DFT results

lanthanum silver magnesium selenide LaAgMgSe3 (C2/m)
functional: r²SCAN
magnetic moment: 0.00 μB per atom